Simulation summary

[HSE06 hybrid DFT] Sr3Ta2O8 (space group R-3m) (remark: doubtful: two programs disagree under PBEsol): k at 193 nm = 0.039
[HSE06+BSE] wurtzite beryllium oxide (space group P6_3mc, No. 186): k at 193 nm = 0.000
[DFT (PBEsol)] cubic Ni3Ag5Au4In4 (space group P-43m, No. 215) (remark: doubtful): k at 193 nm = 1.566
[DFT (PBEsol)] monoclinic ZrTi3O8 (space group Pm, No. 6) (remark: doubtful: two programs disagree under PBEsol): k at 193 nm = 1.136
[DFT (PBEsol)] trigonal Yb6O6SeS2 (space group P-31m, No. 162): k at 193 nm = 1.366, direction-averaged n(0) = 2.309, signed birefringence (nε − nω) = -0.021
[DFT (PBEsol)] RbAlSe2 (space group C2/c): k at 193 nm = 1.807, direction-averaged n(0) = 2.032
[r²SCAN+rVV10] graphite (carbon) (space group P6_3/mmc, No. 194) (remark: doubtful): k at 193 nm = 0.668